Computed values

| Compound | Case | Method | Remark | ¹⁷O isotropic hyperfine coupling constant [MHz] | ¹⁷O dipolar hyperfine coupling T (A∥ = a_iso + 2T) [MHz] | Spin density integrated over the atom's Voronoi cell [electrons] |
|---|---|---|---|---|---|---|
| monoclinic HfO2 | Ag_i, charge 0, spin 1/2, about C1 symmetry, nucleus: O with 3 Hf at 2.15 to 2.16 Å and 1 Ag at 2.18 Å, 2.18 Å from the atom with the most spin | PBEsol on HSE06 geometries | this charge is never the stable one | -23.6 | -12.6 | 0.080 |